Simulation summary

| Compound | Theory | Minimum atom–atom distance between film and substrate [Å] | Interfacial dipole shift [eV] |
|---|---|---|---|
| R-3m PdCoO2(01-12) on Pnnm OsAs2(001) | r²SCAN+rVV10 | 1.98 | 0.135 |